PbGe2Se3 (P-3m1), under biaxial strain of +0.8% in the (0001) plane by DFT (PBE) => energy relative to the unstrained cell 0.815 meV/atom, mean in-plane stress, positive in tension 0.695 GPa
Al3Co2Ag (P2/m) by DFT (PBEsol) => density of states within about 0.2 eV of the Fermi level 0.542 states/eV per atom
RuSi (Pnma) by DFT (PBEsol) (remark: doubtful: it includes the strain energy of another functional's geometry) => energy of formation -0.58 eV per atom [experimental value: RuSi (phase not stated): formation enthalpy = -84.5 kJ/mol (298 K)]
TiSi4C5 (R3m), at 4 GPa by DFT (r2SCAN) => calculated band gap 1.35 eV
2H-CuInO2 (P63/mmc), +3.6% shear strain between [11-20] and [0001] by PBEsol+D3 => energy relative to the unstrained cell 0.777 meV/atom, shear stress 0.524 GPa
NiCoHfSi2 (I-4m2), uniaxial strain ε = -3% along [001] by DFT (PBE) => lattice constant a 3.779 Å, lattice constant c 9.405 Å, density 8.711 g/cm³, mean distance to the nearest neighbour 2.376 Å, shortest distance from Co to its first shell of neighbours 2.244 Å, longest distance from Co to its first shell of neighbours 2.244 Å
TiTaZr2Se8, 2D form by DFT (r2SCAN) (remark: doubtful) => work function 5.15 eV
ZrTiCN (P4/mmm) by SevenNet-0 (machine-learned potential) => lowest optical phonon at the zone centre (negative if imaginary) 165.2 cm⁻¹
NiPt2PdSi4 (Pm) by DFT (LDA) => density of states within about 0.2 eV of the Fermi level 0.266 states/eV per atom
NbHfCaKO6 (F-43m) by DFT (LDA) => volume 12.8 Å³ per atom
ordered In0.5Ga0.25Al0.25N (Cm), uniaxial strain ε = +1.5% along [100] by AM05 => volume 13.2 Å³ per atom
PtCo2IrSi4 (Pm) by MACE-MPA-0 (machine-learned potential) => volume 13.3 Å³ per atom
Hf2ZrS4Se2 (P3m1), under biaxial strain of -0.5% in the (0001) plane by DFT (LDA) => calculated smallest direct gap 1.094 eV
Cu3SbP2Cl2 (Fmm2) by PET-OMAD-S (machine-learned potential) => volume 19.3 Å³ per atom
GaPSe4 (I-4) by GLLB-SC => hole mass (harmonic mean over directions) 0.810 m_e
ScInN2 (Cmmm) by DFT (PBEsol) => hole mass (harmonic mean over directions) 0.474 m_e
MoYSe3 (P3m1), under biaxial strain of +2.4% in the (0001) plane by DFT (r2SCAN) => net moment 0.43 μB per atom
Sc2Ge2Te5 (P-3m1) by DFT (PBE) => calculated smallest direct gap 0.762 eV
BaGeMoO6 (P312) by PET-MAD-S 1.6 (machine-learned potential) => elastic constant C44 31.72 GPa, Poisson's ratio (Hill average) 0.336, longitudinal speed of sound in a polycrystal 5.434 km/s, transverse speed of sound in a polycrystal 2.700 km/s, elastic Debye temperature 370.1 K
ordered Ga0.5Al0.5N (R3m), under biaxial strain of +1% in the (0001) plane by DFT (PBE) => lattice constant a 3.196 Å, lattice constant c 15.45 Å, density 4.548 g/cm³, mean distance to the nearest neighbour 1.926 Å, shortest distance from Ga to its first shell of neighbours 1.966 Å, longest distance from Ga to its first shell of neighbours 1.983 Å
ordered In0.5Ga0.5S0.25Se0.75, 2D form, in-plane εxx = εyy = +1.5% by DFT (PBEsol) => calculated band gap 1.48 eV
CsCl-type RbCl by GW (G0W0 from LDA) => calculated band gap 7.74 eV [experimental value: RbCl (rocksalt, Fm-3m): band gap = 8.2 eV (80 K, direct, Γ15(3/2)-Γ1 interband threshold, optical absorption)]
PbSnGe2 (Pmm2) by DFT (PBE) => longest distance from Sn to its first shell of neighbours 2.916 Å
ordered GeS0.5Se0.25Te0.25 (Pm) by GW (G0W0 from PBE) => calculated band gap 0.96 eV
Nb2Co2SrO9 (Cmc21) by PBE+U => lattice constant a 23.74 Å, lattice constant b 5.610 Å, lattice constant c 5.549 Å
MnCo6Pt (P4/mmm), +1.5% biaxial strain in the (100) plane, other dimensions held by DFT (PBEsol) => net moment 1.44 μB per atom
CaBrCl (P2/m), under biaxial strain of +1.2% in the (001) plane by rSCAN => mean electron mass 0.62 electron masses
ReMo2WS8 (Pmm2), uniaxial strain ε = -1.2% along [010] by DFT (r2SCAN) => density of states within about 0.4 eV of the Fermi level 0.228 states/eV per atom
Zr7C3N4 (C2/m), under biaxial strain of +1.6% in the (001) plane by DFT (PBE) => density of states within about 0.4 eV of the Fermi level 0.275 states/eV per atom, energy relative to the unstrained cell 9.647 meV/atom, mean in-plane stress, positive in tension 7.669 GPa
CdMg2Ge3O6 (Cm) by DFT (r2SCAN) => density 4.611 g/cm³, mean distance to the nearest neighbour 1.941 Å, lattice constant a 13.54 Å, lattice constant b 3.073 Å, lattice constant c 8.346 Å, β of the conventional cell 99.88 °
ZnAgYP2 (P3m1) by DFT (PBEsol) => elastic constant C33 156.3 GPa, elastic constant C44 28.60 GPa, Poisson's ratio (Hill average) 0.305, longitudinal speed of sound in a polycrystal 5.120 km/s, transverse speed of sound in a polycrystal 2.711 km/s, elastic Debye temperature 340.1 K
W3ReS4Se4 (P3m1), +2% biaxial strain in the (0001) plane by rev-vdW-DF2 => density of states within about 0.4 eV of the Fermi level 0.263 states/eV per atom, energy relative to the unstrained cell 9.237 meV/atom, mean in-plane stress, positive in tension 3.518 GPa